First-principles data

| compound | symmetry | system | theory | remark | result | measured |
|---|---|---|---|---|---|---|
| BaY2FeO5 | P4/mbm | - | PBE+U | - | maximum local spin moment 3.680 Bohr magnetons | - |
| LaVO3 | Pm-3m | on the lattice of NdVO3 | LDA | doubtful | maximum local spin moment 0.000 Bohr magnetons | unstrained LaVO3 (phase not stated): ordered moment 1.3 μB (for V, C-type antiferromagnetic phase, approximate) |
| TlMnO3 | P63cm | - | r2SCAN | - | maximum local spin moment 3.780 Bohr magnetons | - |
| BaMnF6 | Cmme | - | PBE+U | - | maximum local spin moment 3.550 Bohr magnetons | - |
| Ca2YMn3O8 | P4/mmm | - | r2SCAN | - | maximum local spin moment 3.900 Bohr magnetons | - |
| AgCuFeO2 | Pnma | - | r2SCAN | - | maximum local spin moment 3.850 Bohr magnetons | - |
| tetragonal LaVO4 | I41/amd | - | r2SCAN | - | maximum local spin moment 0.000 Bohr magnetons | - |
| Bi2FeAlO6 | R3 | ε_biax = +0.8% in the (11-20) plane | revTPSS | - | maximum local spin moment 3.989 Bohr magnetons | - |
| SrMnGe3O9 | P-6c2 | - | PBE+U | - | maximum local spin moment 3.070 Bohr magnetons | - |
| Ba2CoB6O12 | R-3 | - | PBE | - | maximum local spin moment 2.631 Bohr magnetons | - |
| MgFe2O4 | I41/amd | -1.6% [100] uniaxial strain | PBEsol | - | maximum local spin moment 3.706 Bohr magnetons; E_strained − E_unstrained 1.461 meV/atom; uniaxial tensile stress (negative in compression) -2.401 GPa | MgFe2O4 (spinel, Fd-3m): ordered moment 3.89 μB (for Fe, Fe3+ on tetrahedral A site, 14 mol% Mg on A sites, neutron diffraction) |
| Sr3Mn2O7 | I4/mmm | - | revPBE | - | maximum local spin moment 2.722 Bohr magnetons | - |
| AgCrOF3 | P21 | - | PBE+U | - | maximum local spin moment 2.720 Bohr magnetons | - |
| Co6MnO8 | R-3m | - | PBE+U | - | maximum local spin moment 3.140 Bohr magnetons | - |
| Ta4Ni2C | Fd-3m | - | PBE | - | maximum local spin moment 0.000 Bohr magnetons | - |
| Rb3PdMnO4 | Cmcm | - | PBE+U | - | maximum local spin moment 3.790 Bohr magnetons | - |